Computed values

According to transition-state theory on HSE06-D3(BJ)//r2SCAN+rVV10, the reaction O-WF5* + MeNH2 → O-WF4(NHMe)* + HF (co-reactant's ligand exchange; following O-H* + WF6 → O-WF5* + HF; the grafted W is bonded to one O of the surface) on α-cristobalite SiO2(101) at a hydroxyl coverage of 4.9 nm⁻² (one OH per silanol Si) (cell area 1.63 nm²) (remark: r2SCAN+rVV10 missed its lab check on barriers; a higher saddle may lie on the way) has a log10 of the rate of crossing the barrier in s⁻¹ (from the gas at 1 Torr, per free site, 100 °C) of 0.6, a log10 of the rate of crossing the barrier in s⁻¹ (from the gas at 1 Torr, per free site, 200 °C) of 0.7, a log10 of the rate of crossing the barrier in s⁻¹ (from the gas at 1 Torr, per free site, 300 °C) of 0.8, a log10 of the rate of crossing the barrier in s⁻¹ (from the gas at 1 Torr, per free site, 400 °C) of 0.8, a log10 of the rate constant of crossing the barrier in s⁻¹ (from the adsorbed state, 100 °C) of 2.7 and a log10 of the rate constant of crossing the barrier in s⁻¹ (from the adsorbed state, 200 °C) of 5.2.